{"compound": "4H-CSi", "system": "complex of vanadium replacing Si and S replacing C, 4H polytype, charge +2, spin 1/2, on the quasi-cubic site of C and the quasi-cubic site of Si, about Cs symmetry, nucleus: Si with 4 C at 1.86 to 1.90 Å, 3.23 Å from the atom with the most spin, mean of 2 alike", "method": "DD-PBE0 on HSE06 geometries", "remark": "the isotropic part lacks core polarization", "isotropic ²⁹Si hyperfine coupling a [MHz]": -6.32, "axial ²⁹Si hyperfine coupling b (A∥ = a + 2b) [MHz]": -0.72}